{"compound": "4H-carborundum", "system": "F-Ga pair (Fᵢ–Ga_Si), 4H polytype, charge -1, spin 1/2, on the hexagonal site of Si, about C1 symmetry, nucleus: C with 3 Si at 1.83 to 1.89 Å, with the most spin", "method": "DD-PBE0 on HSE06 geometries", "remark": "this charge is never the stable one", "¹³C isotropic hyperfine parameter a_iso [MHz]": 54.8, "dipolar part of the ¹³C hyperfine interaction, (A∥ − A_iso)/2 [MHz]": 55.3, "∫(ρ↑ − ρ↓) dV over the atom's Voronoi cell [electrons]": 0.594}
{"compound": "aminated monoclinic HfO2(001), with 3.8 bridging NH2 and 3.8 bridging OH per nm²", "system": "surface Hf atom (bonded to 6 O, and to O of the adsorbate; 1.6 Å below the adsorbate-free surface's top heavy atom) beside reacted W(CO)6 (turned into C6H2NO6W (with NH2 from the slab, on Hf)), coverage 0.95 per nm²", "method": "r2SCAN ΔSCF on r2SCAN+rVV10 geometries", "remark": "its lab check passed, but had no case like this; the surface is metastable, as it has a lower form; its calibration, in a metal, may not carry over; other products may be lower; less sure for a transition metal in a compound", "Hf 4f7/2 binding energy (referenced to the vacuum level of the adsorbate-free surface, calibrated to one measured line) [eV]": 20.83}
{"compound": "Al(CH₃)₂ adsorbate on the Al/Sc-terminated Al₃Sc(111) slab with a pre-existing Sc adlayer of 10.3 atoms nm⁻²", "system": "lateral cell area: 1.16 nm²", "method": "optB88-vdW//rev-vdW-DF2", "remark": "the same calculation in rev-vdW-DF2 missed its lab check on clean surfaces", "formation energy w.r.t. Al(s) + CH₄(g) + H₂(g) [eV]": -0.49, "change in adsorption energy relative to the clean surface (positive = weaker binding) [eV]": -0.64}
{"compound": "hydrogen-terminated silicon (100) in the 2×1 reconstruction (one H at each end of every dimer)", "system": "one impact of a neutral 25 eV Xe atom, perpendicular incidence, path 1.92 Å from one Si lying 1.2 Å below the top and 0.14 Å from a second Si lying 2.5 Å below the top, slab temperature 0 K", "method": "PBEsol on r2SCAN geometries", "remark": "not checked against measurements; not converged with the k-mesh; one trajectory, not a mean", "permanent energy change from the Xe impact (relaxed slab with the Xe and any ejected species at rest, vs. untouched slab and free projectile) [eV]": 10.65}
{"compound": "CH₃CH₂I* → C₂H₅* + I* on Mo(110) precovered with 2.9 (CH₃)₃CN/nm²", "system": "lateral cell area: 1.75 nm²", "method": "r2SCAN+rVV10//rev-vdW-DF2", "remark": "the same calculation in rev-vdW-DF2 missed its lab check on clean surfaces' barriers; the clean surface's cell may differ in width", "change in transition-state energy from the clean surface, with both energies relative to the gas [eV]": 0.45}
{"compound": "(0001)-oriented hexagonal La₂O₃ with a hydroxylated surface carrying 10.0 OH sites per nm²", "system": "O atom (in C2H6AlO; bonded to H and Al, and to La of the surface; accepting 2 H bonds from O) of the adsorbed product of the step O-AlEt2* + H2O → O-AlEt(OH)* + C2H6 (earlier: AlEt3 monomer binds at O-H and loses Et as C2H6), θ = 0.83 nm⁻²", "method": "r2SCAN ΔSCF on r2SCAN+rVV10 geometries", "remark": "its lab check passed, but had no case like this; one of several forms of this termination; the surface is metastable, as it has a lower form; the substrate's O line converged slowly; the product may have lower forms; a little less sure, as it converged slowly", "ΔEB(O 1s) relative to the substrate line [eV]": 3.85, "final-state relaxation term in BE(O 1s) − BE(substrate O 1s) [eV]": 2.02}
{"compound": "gaseous SnI4", "system": "name: tin tetraiodide", "method": "G0W0@ωB97X-D3(BJ)//ωB97X-D3(BJ)", "EB of occupied level 1 (numbered from the HOMO, degenerate levels grouped) [eV]": 9.9}
{"compound": "ZB indium monophosphide", "system": "substitutional Hf impurity at the In site, charge +1, atom: In with 4 P at 2.55 to 2.60 Å, 4.2 Å from the defect", "method": "r2SCAN ΔSCF", "remark": "such values missed their lab check, which had only other elements; one k-point can split like atoms by about 0.3 eV", "binding-energy shift of the In 3d photoemission peak from its position in the defect-free material [eV]": 0.29, "initial-state component of the indium 3d XPS chemical shift, referenced to the defect-free host [eV]": 0.30, "ΔEB(In 3d) due to final-state effects (vs. the pristine host) [eV]": -0.01}
{"compound": "corundum (aluminum(III) oxide)", "system": "Zn-Zn pair (Zn_Al–Zn_Al), charge 0, spin 1, about Ci symmetry, nucleus: O with 3 Al at 1.83 to 1.97 Å and 1 Zn at 2.10 Å, 2.61 Å from the atom with the most spin, mean of 2 alike", "method": "HSE", "remark": "HSE06, which gave the structure, may spread the hole too far", "smallest-magnitude principal value of the ¹⁷O hyperfine tensor [MHz]": 1.64, "¹⁷O HFC principal value Aii (second largest in magnitude) [MHz]": 1.79, "¹⁷O A-tensor eigenvalue of largest magnitude [MHz]": -7.63, "core correction A1c to the ¹⁷O Fermi-contact hyperfine coupling [MHz]": 2.39}
{"compound": "β-phase Si₃N₄(0001) with mixed surface termination, 6.0 NH₂ plus 6.0 NH per nm²", "system": "etch step (*N)2(*NH)SiF + HF(g) + H2O(g) → (*N)(*NH)SiF2 + *NH + H2O(g) (HF breaking the Si-N back bond (to *N), with H2O as the proton's relay), A = 1.50 nm² per surface cell", "method": "HSE06-D3(BJ)//r2SCAN+rVV10", "remark": "r2SCAN+rVV10 missed its lab check on barriers; a barrierless path may exist; a higher saddle may lie on the way; the saddle covers only a later part of the step; the saddle covers only part of the step", "ETS − E_products(ads) [eV]": 0.32}
{"compound": "ZrO₂ (amorphous)", "system": "one triplet O2 molecule", "method": "r2SCAN+rVV10", "remark": "not checked against measurements; a learned potential made the glass; the search can miss sites where the gas takes an electron or reacts; for the intact gas, which may also react with the glass; in some cells the gas reacts beyond the saddle, or a lower path may be missing, or the gas is partly an ion, which semilocal DFT favours, or some of the gas's spin passes to the glass, or a structure isn't fully relaxed, or the top is approximate, as no saddle converged, or one of the path's saddles is unconfirmed, so the barrier may be too low", "overall permeation barrier along the optimal minimum-energy path (MEP) through the glass, referenced to the isolated gas species (5-cell median) [eV]": 3.99, "median ZPE-corrected permeation barrier over 5 cells, from the free gas to the highest point of the easiest path through the amorphous network [eV]": 4.05, "median migration energy Em of 5 model cells (deepest site to the peak of the lowest-barrier path across the glass) [eV]": 3.22, "ZPE-corrected Ea for diffusion (energy maximum on the lowest-barrier route through the amorphous solid, relative to the deepest site, median of 5 cells) [eV]": 3.22}
{"compound": "3C-SiC (F-43m) containing 1.5×10²¹ cm⁻³ of substitutional Mn_Si (3.12% of the Si sublattice)", "system": "periodically repeated neutral dopants, lattice constants fixed at the undoped r2SCAN values, no SOC", "method": "LAK on r2SCAN geometries", "remark": "not checked against measurements", "relative conduction band velocity at EF assuming one electron per dopant (doped over undoped, with the dopant-array band-folding correction)": 0.84, "unfolded conduction band (CB) weight at the Fermi level for an electron density equal to the dopant density [%]": 75, "Mn character of the conduction band at the Fermi level corresponding to one electron per dopant [%]": 22, "percentage contribution of the replaced atom to the undoped conduction band, at the level it would fill to if each dopant gave one electron [%]": 2.3}
{"compound": "added Ge atom in a-Ru₇₀Ta₃₀", "system": "relaxed from the largest voids, site-averaged", "method": "r²SCAN", "remark": "this method missed its lab check; a learned potential made the glass; other atoms move most in some hops; single hops understate the barrier to diffusion", "lowest barrier for a single hop [eV]": 1.32}
{"compound": "Ru(acac)3 adsorbed on Al-terminated RuAl(100) precovered with 22.3 Ru per nm²", "system": "1.61 nm² cell, acac: acetylacetonate", "method": "RPBE//rev-vdW-DF2", "remark": "the same calculation in rev-vdW-DF2 missed its lab check on clean surfaces; the search may have missed a lower arrangement of the layer; it binds differently on the clean surface", "change in adsorption energy relative to the clean surface (positive = weaker binding) [eV]": -2.18}
{"compound": "H₂O(ads) on (Al,Co)-terminated CoAl(110) with O preadsorbed at 13.2 nm⁻²", "system": "lateral cell area: 0.91 nm²", "method": "r2SCAN+rVV10//rev-vdW-DF2", "remark": "the same calculation in rev-vdW-DF2 missed its lab check on clean surfaces; the surface itself rearranges; the energy of spin polarization is rev-vdW-DF2's; the layer rearranges into a higher form than its reference, and a lower one may exist; may include a further rebuilding of the surface; the slab's lower magnetic state isn't used", "adsorption energy ΔE_ads (exothermic negative) [eV]": -2.45, "change in adsorption energy relative to the clean surface (positive = weaker binding) [eV]": -1.97}
{"compound": "reaction Si2H6* → 2 SiH3* on Ni/Si-terminated NiSi(111) precovered with 0.6 iPr-dad per nm²", "system": "1.54 nm² cell, iPr-dad: 1,4-diisopropyl-1,4-diazabutadiene", "method": "rev-vdW-DF2", "remark": "not checked against measurements; an adsorbed state may be short-lived", "reaction energy relative to isolated adsorbed species, without coadsorbate interactions [eV]": -1.45}
{"compound": "surface reaction SiH₃CH₃(ad) → SiH₂CH₃(ad) + H(ad) on the Si termination of C54-TiSi₂(111) in the presence of 15.4 preadsorbed F atoms per nm²", "system": "lateral cell area: 1.36 nm²", "method": "harmonic transition-state theory on RPBE//rev-vdW-DF2", "remark": "the surface itself rearranges; the layer rearranges into a lower form than its reference; the layer has a lower arrangement that the search missed; counts from the reactant's rearranged layer; the top may be too high, as its layer is in a higher form than the reactant's; may include a further rebuilding of the surface; the reactant is unbound in this method, so this means little", "base-10 logarithm of the forward reaction rate constant in s⁻¹ at 200 °C": -20.5, "base-10 logarithm of the forward reaction rate constant in s⁻¹ at 300 °C": -15.1, "base-10 logarithm of the forward reaction rate constant in s⁻¹ at 400 °C": -11.3}
{"compound": "ZrSiO₄ (zirconium(IV) silicate)", "space_group": "I4₁/amd", "system": "substitutional N impurity at the O site, net magnetization 2 μB (q = +3), 1 μB (q = +2), metastable geometry for q = +2", "method": "DD-r2SCAN + one-dimensional multiphonon theory with HSE06 coupling", "remark": "one charge is never the lowest (negative U); the same atoms are lower as another defect; one vibration describes it poorly; the repulsion is overstated; such values missed their lab check badly, and real capture can be far faster", "direct non-radiative multiphonon capture cross-section for holes at 300 K, defect initially in charge state +2 [cm²]": 6.5e-22}
{"compound": "O_i in a-In-Ga-Zn-O (In:Ga:Zn = 1:1:2)", "system": "average over sites", "method": "DD-PBE0", "remark": "a learned potential made the glass; not checked against measurements; it may sooner change its charge at most sites; a lower hop is often missed", "lowest single-hop barrier (charge 0, the O-O bond passes to another pair of O) [eV]": 1.53}
{"compound": "an N vacancy with added O near the interface of Al2O3 on GaN(0001)", "system": "6.2 Å into the GaN from interface 2, the N face, (000-1), of GaN against Al2O3", "method": "HSE", "remark": "one site in one model; shallow levels aren't counted", "defect charge q stable over the whole GaN bandgap [e]": 1}
{"compound": "Zr substituting for Cu at the (101)[010] symmetric tilt grain boundary in θ-CuAl2", "system": "most stable site, one solute atom per 0.92 nm²", "method": "r²SCAN", "remark": "a lower structure of the clean boundary exists; a lower, rearranged form isn't counted", "minimum Zr-Cu distance from the solute [Å]": 2.69, "minimum Zr-Al distance from the solute [Å]": 2.73, "volume of the Voronoi polyhedron around the Zr solute [Å3]": 17.7}
{"compound": "amorphous oxide of Ga and Zn in the atomic ratio 5:1", "system": "Zn atom (bonded to 4 O; 3.97 Å from the defect) at an O vacancy (charge 0; the missing O was bonded to 3 Ga; nearest metals Ga at 1.5 Å, Ga at 1.6 Å, Ga at 2.1 Å, Ga at 3.6 Å and Ga at 3.7 Å)", "method": "r²SCAN", "remark": "such values missed their lab check; a learned potential made the glass", "C_Q (e²qQ/h) of ⁶⁷Zn [MHz]": 26.9, "ηQ": 0.12}
{"compound": "surface reaction ZrBr₄* + AlI₂* → AlBrI₂* + ZrBr₃* on Al-terminated D0_23-ZrAl₃(110)", "method": "harmonic transition-state theory on r2SCAN+rVV10//rev-vdW-DF2", "remark": "the same calculation in rev-vdW-DF2 missed its lab check on barriers; further bonds break past the saddle", "log10 of the forward rate constant in s⁻¹ at 200 °C, per site at unit coverages": 4.2, "log10 of the forward rate constant in s⁻¹ at 300 °C, per site at unit coverages": 5.7, "log10 of the forward rate constant in s⁻¹ at 400 °C, per site at unit coverages": 6.8, "log₁₀(k_−1/s⁻¹), reverse step, per site with θ = 1 for each reacting adsorbate, T = 300 °C": 9.8}
{"compound": "antiparallel MgCl₂/GaS heterobilayer with AbbA CbA stacking (MgCl₂ on top)", "system": "site letters run upward, cations lowercase and anions uppercase, layers constrained to equal in-plane lattice constants", "method": "rev-vdW-DF2", "remark": "not checked against measurements", "energy with respect to the AbbA BaC stacking configuration [meV per unit cell]": -0.55, "van der Waals gap (distance between facing atomic planes) [Å]": 3.125, "electrostatic potential difference (vacuum above minus vacuum below) [mV]": 114.9, "interlayer shear frequency ωS in the rigid-layer model [cm^-1]": 18.3, "layer-breathing mode (LBM) frequency for rigid layers [cm^-1]": 36.7}